Computed values

DD-r2SCAN run on monoclinic ZrO2 [P21/c], Ta on Zr's site next to a vacancy of O, in its lowest form at each charge (remark: not checked against measurements) finished: relaxation volume ΔV_rel of the -1 charge state, Fermi energy at the valence band edge = -3.8 Å³, relaxation volume of the defect with charge -1, electron chemical potential at the CBM = -4.1 Å³, gradient of formation energy against tensile biaxial strain, (001) plane, charge -1, p-type limit (EF at VBM) = -25 meV/%, strain derivative of the defect formation energy under uniaxial tension along [100], charge state -1, Fermi level at the VBM = -16 meV/%
ωB97M-V/SMD//B3LYP-D4 run on first saddle point on the aqueous pathway for Si-Si bond cleavage in Si(OH)3-SiH2SiH3 (Si cluster model) by F⁻, 3 further explicit waters, etchant at 1 mol/L, associative path; at this point: Si-F forms finished: Si(central)–Si(leaving) Wiberg index = 0.86, partial charge on the central Si from IAO population analysis = 1.56 e, net atomic charge of the leaving Si from IAO population analysis = 0.10 e, bond order (Wiberg) of the nascent Si–F bond = 0.21
HSE06-D3(BJ) on r2SCAN+rVV10 geometries run on a bilayer of SnSSe (Se-Sn-S from the bottom) on ZrS2 sliding from AbC AbC to AbC BcA stacking, sites lettered from the bottom, anions in capitals, strained to a common lattice (remark: not checked against measurements) finished: change in the electrostatic potential step (top vacuum minus bottom vacuum) = -35.1 mV, switchable out-of-plane polarization P_2D (half the absolute change in dipole per area) = 0.156 pC/m
rev-vdW-DF2 run on the transition state for diffusion of F into the Ru(10-11) surface, 1.5 F atoms/nm², between its most stable site up to 2.15 Å deep and that 2.15 to 4.3 Å deep (remark: the saddle leads to a state with a displaced host atom) finished: height h of F above the top atoms of the bare surface = -2.89 Å, nearest-neighbor F–Ru distance = 2.02 Å, Bader charge of the fluorine atom = -0.68 e
r²SCAN run on Al-doped m-Hf0.75Zr0.25O2 (P21/c), 6.25 cat% Al, with 1.56% compensating O vacancies, fully relaxed, single Hf23Zr7Al2O63 SQS (remark: not checked against measurements) finished: energy above the polar orthorhombic phase (Pca2_1) = -55.4 meV per formula unit
optB88-vdW on rev-vdW-DF2 geometries run on bare Nb(110) substrate, ordered monolayer of the thiol C4H10S (R-SH → RS* + ½ H2, R = butyl) (remark: this kind of calculation missed its lab check) finished: grafting density giving the lowest per-molecule energy (of 3.72, 4.34 and 5.21) = 4.34 molecules/nm²
RPBE//r2SCAN+rVV10 run on Ta(110) with 0.8×10¹⁴ cm⁻² Cl adsorbed on the terrace, etch step *TaO + *Cl → TaOCl(g) (the Ta is an adatom, and takes Cl from the terrace), cell area 1.23 nm² (remark: not checked against measurements; its electronic state is in doubt; the open-shell product is less sure) finished: energy change of reaction through to fully separated products = 4.47 eV, desorption energy of the gaseous reaction product = 4.50 eV
ωB97M-V//ωB97X-D3(BJ) run on the gas-phase abstraction Co(EtCp)2 + H → Co(cyclo[C(CH2CH2)CHCHCHCH])(EtCp) + H2 finished: Eckart tunneling coefficient of the highest-lying transition state at 100 °C = 3.7, Eckart tunneling coefficient of the highest-lying transition state at 200 °C = 2.2, Eckart tunneling coefficient of the highest-lying transition state at 300 °C = 1.7, Eckart tunneling coefficient of the highest-lying transition state at 400 °C = 1.5
LAK + Landauer transport run on bcc W Σ9 (114)[1-10] symmetrical tilt grain boundary containing Si, substitutional at W site, 2.35 solute atoms/nm² (remark: the same calculation in r2SCAN missed its lab check on pure metals' clean boundaries; may not be converged; the boundary changed form in its last relaxation) finished: ΔRA relative to the clean boundary = 0.080 fΩ m², RA product = 1.62 fΩ m², mean electron reflectivity = 55.4 %, Landauer G/A = 0.3414 ×10¹⁵ S/m²
DFT-LDA run on periodic (101) heterostructure of rutile-structured TiO2 and GeO2, alternating 3 and 1 cation planes, zero stress, space group P21/c, ideal rutile axes (remark: the same calculation in PBEsol on the r2SCAN+rVV10 structure missed its lab check) finished: ε∞ along a = 6.39, optical dielectric constant along the b axis = 6.49, ε^∞_cc = 7.47
HSE06-D3(BJ) run on Q³ α-cristobalite SiO2(101) surface (4.9 SiOH nm⁻²), band of the Hf-O stretch of O bonded to Hf and O (mixed with the bend of OH bonded to Hf and Si; 2 modes per cell) at the reacting site after the step O-HfCl3* + H2O2 → O-HfCl2(OOH)* + HCl (earlier: HfCl4 binds at O-H and loses Cl as HCl), simulation cell of 1.6 nm² (remark: not checked against measurements; the product may have lower forms; less sure, as it couples to atoms that were held) finished: IIR per cell (E ⊥ surface) = 4.3 km/mol
r²SCAN run on amorphous Ga-Zn-O with Ga:Zn = 1:2, O atom (bonded to 2 Ga and 1 Zn; 3.06 Å from the defect) (the higher in shift of 2 such) at interstitial H (charge +1; as a hydroxyl; nearest metals Zn at 2.4 Å, Zn at 2.5 Å, Ga at 2.6 Å, Zn at 2.7 Å and Ga at 3.4 Å) (remark: not checked against measurements; a learned potential made the glass; includes a lasting rearrangement of the glass; without the cell's charged background, about 0.2 eV higher per unit of positive charge; with the core hole its sign may differ) finished: ΔEB(O 1s, initial state) with respect to the pristine-film O average = 0.10 eV, change in the atom's initial-state O 1s binding energy on introducing the defect = 0.07 eV
transition-state theory on RPBE with r2SCAN+rVV10's prefactor run on a single Au adatom on Al(111) under 3% of biaxial compression (remark: not checked against measurements) finished: single-path hopping rate in the most favorable direction at 25 °C = 1.5e+10 s⁻¹, single-path hopping rate in the most favorable direction at 100 °C = 3.7e+10 s⁻¹
HSE06 ΔSCF on r2SCAN geometries run on amorphous In-Zn-O with In:Zn = 1:5, In atom (with a share of the trapped electrons; neighbours O at 2.05, 2.11 and 2.18 Å; nearest metal Zn at 2.73 Å; 1.8 Å from the defect) at an O vacancy (charge 0; the missing O was bonded to 1 In and 3 Zn; nearest metals Zn at 1.7 Å, In at 1.8 Å, Zn at 2.1 Å, Zn at 2.2 Å and Zn at 3.2 Å) (remark: not checked against measurements; a learned potential made the glass; includes a lasting rearrangement of the glass) finished: EB(In 3d) − ⟨EB(In 3d, defect-free film)⟩ = 0.09 eV
HSE run on 2H-WS2 [P63/mmc], vacancy of S, net spin 0 μB at charge 0 and 1 μB at charge -1 (remark: such energies were too low in their lab check) finished: photon energy of vertical emission on electron capture at charge 0, if radiative = 0.34 eV, vertical optical transition energy for electron ionization at q = -1 = 0.54 eV, classical (Franck-Condon) emission energy for radiative hole capture at charge -1 = 0.97 eV, vertical optical ionization energy, hole to the valence band, initial charge state 0 = 1.18 eV
r2SCAN on r2SCAN+rVV10 geometries run on bare cubic TaN(100), distorted, O atom (bonded to C; one of 2 alike) of intact adsorbed dicobalt hexacarbonyl tert-butylacetylene, coverage 0.65 per nm² (remark: the thin slab distorts; the surface is metastable, as it has a lower form; a lower magnetic state wasn't used; partly dissociated, with a bond stretched by over 18%) finished: Q_Bader of O (ground state) = -1.16 e
harmonic transition-state theory on rev-vdW-DF2 run on surface reaction [CH3][N]1[Si]2[N]([CH3])[C]12[CH3]* → cyclo[C(CH3)(NCH3)N(CH3)Si]* on the (0001) facet of Co (remark: this method missed its lab check on barriers; further bonds break past the saddle) finished: base-10 logarithm of the forward reaction rate constant in s⁻¹ at 200 °C = 2.7, base-10 logarithm of the forward reaction rate constant in s⁻¹ at 300 °C = 4.0, base-10 logarithm of the forward reaction rate constant in s⁻¹ at 400 °C = 4.9
LAK ΔSCF on r2SCAN geometries run on amorphous In-Ga-Zn oxide (In:Ga:Zn = 10:1:1), In atom (neighbours O at 2.16, 2.19, 2.19 and 2.20 Å; H at 1.82 Å; nearest metal Ga at 3.37 Å; 1.82 Å from the defect) at interstitial H (charge -1; as H on metal; nearest metals In at 1.8 Å, Zn at 2.2 Å, In at 2.8 Å, In at 3.2 Å and In at 3.2 Å) (remark: not checked against measurements; a learned potential made the glass; usually not the lowest form at this charge; includes a lasting rearrangement of the glass; without the cell's charged background, about 0.2 eV higher per unit of positive charge) finished: EB(In 3d) − ⟨EB(In 3d, defect-free film)⟩ = 0.07 eV
r²SCAN run on tantalum at the coincidence-lattice interface of rhodium (111) with the titanium-terminated (111) face of TiN, one solute atom per 1.00 nm², with TiN strained -0.4% and -0.4% to fit a 16:13 surface-cell match at 13.9° rotation (remark: this method missed its lab check; an idealized interface, with no sites tried inside the TiN; the conductor would break within itself first) finished: ΔW_sep per solute atom (Rice-Wang), solute on the Rh fracture surface, negative for embrittlement = -0.53 eV, work of separation with solute minus that without, per area (solute on the Rh side of the fracture) = -0.08 J m-2
HISS run on a Si vacancy near the interface of SiO2 on the polar faces of 4H-SiC (model 4), 6.4 Å into the 4H-SiC from interface 2, the C face, (000-1), of 4H-SiC against SiO2, at a site bonded to 4 C (remark: one site in one model; shallow levels aren't counted; the defect moves or rebonds away from this site) finished: trap charge state in equilibrium with EF at Ev of 4H-SiC = 2 e, stable charge q for a Fermi energy at the 4H-SiC conduction-band edge = -3 e
r2SCAN+rVV10 run on S on O's site near the interface of amorphous HfO2 on monolayer MoS2, 1.2 Å into the amorphous HfO2 from interface 1, at a site bonded to 3 Hf, Fermi level at the VBM of monolayer MoS2, against orthorhombic S8 and O2 molecules (remark: one site in one model; includes a wider rearrangement of the stack; not checked against measurements) finished: defect formation energy in charge state +2 = 1.33 eV, defect formation energy in charge state +1 = 2.37 eV
r²SCAN run on amorphous Ga-Zn-O with Ga:Zn = 1:1, Zn atom (with a share of the trapped electrons; neighbours O at 1.88, 2.09 and 2.23 Å; nearest metal Ga at 2.34 Å; 1.87 Å from the defect) at an O vacancy (charge 0; the missing O was bonded to 2 Ga and 1 Zn; nearest metals Ga at 1.4 Å, Zn at 1.9 Å, Ga at 2.0 Å, Ga at 3.3 Å and Ga at 3.4 Å) (remark: not checked against measurements; a learned potential made the glass; with the core hole its sign may differ) finished: ΔEB(Zn 1s, initial state) with respect to the pristine-film Zn average = 0.38 eV, change in the atom's initial-state Zn 1s binding energy on introducing the defect = 0.34 eV
PBE0-D3(BJ)//ωB97X-D3(BJ) run on gas-phase proton-transfer reaction SiCl(CH3)3 + HBr → SiBr(CH3)3 + HCl finished: ΔHr(T = 298 K) = 2.1 kJ/mol
HSE06 on r2SCAN geometries run on amorphous In-Ga oxide (In:Ga = 3:1), O atom (bonded to 3 In; 2.53 Å from the defect) at an O vacancy holding two H (charge 0; as two H on metals; the missing O was bonded to 2 In and 2 Ga; nearest metals Ga at 1.8 Å, In at 2.3 Å, Ga at 2.5 Å, In at 2.6 Å and Ga at 3.5 Å) (remark: such values missed their lab check; a learned potential made the glass) finished: ¹⁷O quadrupole coupling constant (C_Q) = 5.14 MHz
HSE06 on r2SCAN geometries run on amorphous In-Ga-O with In:Ga = 1:5, Ga atom (bonded to 4 O; 4.00 Å from the defect) at an O vacancy with one H 4.1 Å away (charge +1; as H on metal; the missing O was bonded to 3 Ga; the metals nearest to the vacant site are Ga at 2.2 Å, Ga at 2.6 Å, Ga at 2.9 Å, Ga at 3.1 Å and Ga at 3.1 Å) (remark: such values missed their lab check; a learned potential made the glass) finished: ⁷¹Ga C_Q = 12.7 MHz
PBEsol on HSE06 geometries run on monoclinic HfO2 [P21/c], Sc on Hf's site next to interstitial H, charge +1, spin 1/2, about C1 symmetry, nucleus: Sc with 7 O at 2.10 to 2.27 Å and 1 H at 2.27 Å, part of the defect, 2.27 Å from the atom with the most spin (remark: transition-metal guests' couplings missed their lab check) finished: Fermi contact hyperfine coupling of ⁴⁵Sc = -6.63 MHz, anisotropic hyperfine constant b of ⁴⁵Sc (A∥ = a + 2b) = 0.00 MHz
r²SCAN run on amorphous In-Ga oxide (In:Ga = 1:2), O atom (neighbours Ga at 1.82 Å (which has 4 O), Ga at 1.83 Å (4 O), In at 2.32 Å (5 O); 3.37 Å from the defect) at an O vacancy holding one H (charge +1; as H on metal; the missing O was bonded to 1 In and 2 Ga; nearest metals Ga at 1.9 Å, In at 2.2 Å, Ga at 2.3 Å, Ga at 3.1 Å and Ga at 3.7 Å) (remark: not checked against measurements; a learned potential made the glass; without the cell's charged background, about 0.2 eV higher per unit of positive charge; with the core hole its sign may differ) finished: ΔEB(O 1s, initial state) with respect to the pristine-film O average = 0.14 eV, change in the atom's initial-state O 1s binding energy on introducing the defect = 0.45 eV
r2SCAN ΔSCF on HSE06 geometries run on GeO2 on Ge(001), O atom (bonded to 1 H at 0.98 Å and 2 Ge at 1.89 to 2.04 Å; bonded to the added H; 0.5 Å into the amorphous GeO2 from the interface) at interstitial H (charge +1; 0.1 Å into the amorphous GeO2 from the interface) in a stack (remark: atoms' shifts narrowly missed their lab check; one small model of the interface) finished: O 1s BE shift vs. the same atom without the defect = 2.38 eV
DD-PBE0 on HSE06 geometries run on zinc-blende Si0.5Ge0.5 [F-43m, No. 216], zinc in an interstitial position, an ordered alloy, charge +1, spin 1/2, about Td symmetry, nucleus: Ge with 4 Si at 2.40 to 2.41 Å, 4.9 Å from the atom with the most spin, mean of 4 alike (remark: the isotropic part lacks core polarization) finished: isotropic hyperfine coupling A_iso of the ⁷³Ge nucleus = -27.1 MHz, b(⁷³Ge) (hyperfine tensor with A∥ = a + 2b) = -1.91 MHz
r²SCAN run on In-Ga-Zn oxide (amorphous, 2:1:3 metal atomic ratio), O atom (bonded to 4 Zn; 2.94 Å from the defect) at interstitial H (charge -1; as H on metal; nearest metals Zn at 1.7 Å, Zn at 1.9 Å, Zn at 2.5 Å, Zn at 2.8 Å and Zn at 3.1 Å) (remark: such values missed their lab check; a learned potential made the glass; usually not the lowest form at this charge; includes a lasting rearrangement of the glass) finished: ¹⁷O quadrupole coupling constant (C_Q) = -1.64 MHz, ηQ = 0.66
HSE run on B1 magnesia, lithium–scandium defect pair (Li_{Mg}–Sc_{Mg}), charge +1, spin 1/2, about Cs symmetry, nucleus: O with 5 Mg at 2.06 to 2.11 Å and 1 Li at 2.07 Å, 2.99 Å from the atom with the most spin, mean of 2 alike (remark: HSE06, which gave the structure, may spread the hole too far) finished: ¹⁷O principal hyperfine coupling constant (smallest in magnitude) = 4.96 MHz, ¹⁷O principal hyperfine coupling constant (middle by magnitude) = 4.97 MHz, principal component of A(¹⁷O) with the largest absolute value = -23.8 MHz, core-polarization contribution to the ¹⁷O isotropic hyperfine coupling constant = 8.00 MHz
rev-vdW-DF2 run on adsorbate-free ZrN(100), ordered monolayer of the amine C6H7N (R-NH2 → RNH2*, R = phenyl), coverage 3.18 molecules nm⁻², 1 per surface cell (remark: this kind of calculation missed its lab check; such changes were mostly too negative) finished: Φ_coated − Φ_uncoated = -0.54 eV